Computed values

| Compound | Symmetry | Case | Theory | Remark | Energy relative to the Cm order [meV/atom] |
|---|---|---|---|---|---|
| AgGaSeSO8 | C2/m | C2/m order with 0% unlike pairs | AM05 | doubtful: it includes the strain energy of another functional's geometry | 1.455 |
| SnCdCu2Se3Te | #38 | - | r²SCAN | - | 6.248 |